Crystal & Symmetry & System & Method & Remark & Surface energy γ [J/m2] & measured \\
\hline
(001) Mg$_{2}$Zn surface & No. 12 & 14.2 Å thin film & DFT-PBEsol & - & 0.82 & - \\
(11$\bar{2}$0) MgCdZnTe$_{3}$ surface & No. 156 & 4.5 Å thin film & PBEsol+D3 & doubtful: it includes the strain energy of another functional's geometry & 0.43 & - \\
(010) NbMnP surface & No. 62 & 3.6 Å thin film & DFT-PBEsol & - & 2.78 & - \\
(110) rutile germania surface & No. 136 & 9.4 Å thin film & AM05 & doubtful: it includes the strain energy of another functional's geometry & 1.03 & - \\
(10$\bar{1}$0) 4H-zinc sulphide surface & - & 13.3 Å thin film & DFT-PBE & - & 0.52 & - \\
Zr2Rh & I4/mcm & (101) surface, 10.5 Å film & DFT-r2SCAN & - & 1.82 & - \\
Pt2Mo-type VNi2 & Immm & (100) surface, 6.2 Å film & DFT-PBEsol & - & 2.99 & - \\
(100) Fe$_{2}$Ni$_{3}$ surface & No. 12 & 10.8 Å thin film & PET-OMat-S (machine-learned potential) & - & 2.31 & - \\
(10$\bar{1}$0) Ga$_{3}$ScAl$_{2}$N$_{6}$ surface & No. 157 & 14.5 Å thin film & DFT-PBEsol & - & 2.08 & - \\
α-Ga2O3 & R-3c & (0001) surface, 6.8 Å film & DFT-PBE & - & 0.81 & - \\
(11$\bar{2}$0) InBPAs surface & No. 156 & 5.6 Å thin film & revPBE & doubtful: it includes the strain energy of another functional's geometry & 0.20 & - \\
(100) WMoN$_{2}$ surface & No. 44 & 7.2 Å thin film & MACE-MPA-0 (machine-learned potential) & - & 2.14 & - \\
(100) orthorhombic lanthanum scandate surface & - & 8.6 Å thin film & DFT-PBEsol & - & 1.16 & - \\
(110) c-boron phosphide surface & - & 11.2 Å thin film & PBE+D3(BJ) & doubtful: it includes the strain energy of another functional's geometry & 2.46 & - \\
(100) orthorhombic nickel germanide surface & No. 62 & 10.6 Å thin film & PET-OMat-S (machine-learned potential) & - & 1.63 & - \\
Co3NiCu & Imm2 & (010) surface, 5.3 Å film & DFT-PBE & - & 2.21 & - \\
(11$\bar{2}$0) HfLiGa surface & No. 187 & 8.8 Å thin film & DFT-PBEsol & doubtful: it includes the strain energy of another functional's geometry & 1.62 & - \\
(001) CoAl$_{4}$ surface & No. 87 & 7.5 Å thin film & PET-OMat-S (machine-learned potential) & - & 0.97 & - \\
(001) rocksalt niobium monocarbide surface & - & 6.7 Å thin film & DFT-PBE & doubtful: it includes the strain energy of another functional's geometry & 1.30 & NbC (Fm-3m): mean surface energy = 2.35 J/m² \\
(11$\bar{2}$0) In$_{2}$GaPAs$_{2}$ surface & No. 156 & 8.4 Å thin film & PET-OMat-S (machine-learned potential) & - & 0.41 & - \\
(001) C49-titanium disilicide surface & - & 5.3 Å thin film & optB88-vdW & doubtful: it includes the strain energy of another functional's geometry & 1.72 & - \\
(110) ZrGeTe$_{4}$ surface & No. 36 & 11.6 Å thin film & PET-MAD-S 1.6+D3(BJ) (machine-learned potential) & - & 0.79 & - \\
(110) rocksalt hafnium carbide surface & No. 225 & 6.5 Å thin film & DFT-PBEsol & - & 3.82 & HfC (phase not stated): mean surface energy = 2.13 J/m² (1723 K, multiphase equilibrium) \\
(11$\bar{2}$0) TlYS$_{2}$ surface & No. 166 & 7.9 Å thin film & DFT-r2SCAN & - & 0.70 & - \\